DFT results

A neutral germanium monovacancy (VGe) in hexagonal Hf3GeN2 (No. 194) was studied in DFT (r2SCAN), where its total magnetic moment change ΔM upon vacancy formation equals 0.00 μ_B. Sc2HfN3 (C2/m) was studied in DFT (r2SCAN), where its bulk modulus B equals 234 GPa. Cu2CdGeTe4 (I-42m) was studied in r2SCAN+rVV10, where its elongation of the equilibrium crystal habit equals 1, its degree of flatness of the equilibrium particle shape equals 1.14, its Wulff-averaged surface energy equals 0.511 J/m2, its nanoparticle formation energy (size 5 nm) equals -0.086 eV per atom and its sphericity of the Wulff shape equals 0.95. rhombohedral MoY6O12(21-31) (No. 148) was studied in DFT (r2SCAN), where its specific surface energy equals 0.95 J/m2. orthorhombic Hf2KN3(001) (No. 63) was studied in DFT (r2SCAN), where its specific surface energy equals 0.67 J/m2. Within hybrid DFT (HSE06), tetragonal ordered Mg0.5Zn0.5GeP2 (No. 82) is found to have a formation energy from the elements of -0.32 eV per atom. Within DFT (r2SCAN), cubic TaO (No. 221) (ISPIN = 1) is found to have a formation energy from the elements of -2.16 eV per atom. Within RPBE, trigonal Co3Fe2Ge(0001) (No. 164) is found to have a specific surface energy of 1.63 J/m2.